K2LiRhF6 in Fm-3m / HSE06 / calculated bandgap: 4.49 eV
La₂Ni₄AuSb₃ in P4̄m2, #115, neutral nickel-site vacancy (site 1 of 3), 30-site supercell, all Δμ = 0 relative to the elemental phases / PBEsol / E_f: 0.41 eV
Ca₄SiGeO₈ in Cmmm, #65 / rigid-ion Morse (force field) / cell volume per atom: 11.4 A^3/atom
VW₇ in P4/mmm, #123 / BEEF-vdW / N(E) within ~0.4 eV of E_F: 0.428 states/eV per atom
(010) IrPTe surface in Pmn2₁, #31, film 4.9 angstroms in thickness / SOGGA / surface energy: 1.54 J m-2
(110) KNa₂P surface in Fm3̄m, #225, film 7.6 angstroms in thickness / PBEsol / electron affinity: 2.96 eV
Au4Ag3Sn2 in C2/m, (001) surface, 17.1 Å film / r²SCAN / surface energy: 0.86 J m-2
Mg2Zn2Se3Te in Cm / PBEsol / formation energy: -0.84 eV/atom